DFT results

r2SCAN meta-GGA gives Sr2MoO5 (C2/m) (remark: elastically unstable) a stiffness matrix element C46 of -24.5 GPa.

r2SCAN meta-GGA predicts that BaPd2F6 (I4/mmm) has an effective mass of electrons of 1.80 m_e.

HSE06 hybrid DFT predicts that CsMnIn2Br5 (I4/mcm) has a calculated direct gap Eg^dir of 3.12 eV.

r2SCAN meta-GGA gives Ca6Pd5Pt (Cmmm) a worst-axis ρ0λ of 23.0 ×10⁻¹⁶ Ω m².